{"formula": "amorphous InGaZnO4 generated with a cooling rate of 3 K/ps", "case": "In atom (neighbours O at 2.07, 2.08, 2.14, 2.21, 2.38 and 2.38 Å; nearest metal Zn at 3.07 Å; 2.69 Å from the defect) at interstitial H (charge +1; as a hydroxyl; nearest metals Ga at 2.5 Å, Ga at 2.5 Å, In at 2.7 Å, In at 2.7 Å and In at 3.0 Å)", "xc": "HSE06 ΔSCF on r²SCAN geometries", "remark": "not checked against measurements; a learned potential made the glass; without the cell's charged background, about 0.2 eV higher per unit of positive charge", "In 3d binding energy relative to the average for indium in the defect-free film [eV]": 0.23}
{"formula": "α-quartz silica", "sg": "P3221, trigonal", "case": "P_O defect, charge +1, spin 1, about C1 symmetry, nucleus: O with 2 Si at 1.59 to 1.62 Å, 3.09 Å from the atom with the most spin", "xc": "r²SCAN on HSE06 geometries", "remark": "the ground state is unsure; in a test radical the isotropic part was over 25% off the all-electron value", "¹⁷O Fermi contact term [MHz]": -3.90, "¹⁷O axial hyperfine parameter b with A∥ = a + 2b [MHz]": -3.19}